{"formula": "monoclinic PbSSeSn", "sg": "Cm, No. 8", "xc": "optB88-vdW", "remark": "doubtful: it includes the strain energy of another functional's geometry", "formation energy [eV per atom]": -0.60}
{"formula": "triclinic Bi2NbO8Ta", "sg": "P-1, No. 2", "case": "m/n superlattice, m = 2, n = 2", "xc": "mTASK", "remark": "doubtful", "effective mass of electrons [m_0]": 1.93}
{"formula": "triclinic MgMnMo2O8", "sg": "P-1, No. 2", "case": "m/n superlattice, m = 2, n = 2", "xc": "LDA+U", "remark": "not the ground state", "net magnetization [μ_B/atom]": 0.42}
{"formula": "cubic GaNb6Pt", "sg": "Pm-3, No. 200", "xc": "MS2", "density of states within about 0.4 eV of the Fermi energy [states/eV per atom]": 1.162}